DFT results

ordered TiSi0.5Ge0.5 (100) surface in No. 12, film thickness 8.7 Å
functional: r²SCAN
density of states within about 0.2 eV of the Fermi level: 0.666 states/eV per atom

CuSnO2 in P4mm, sheet, 1 layer
functional: rev-vdW-DF2
work function: 5.24 eV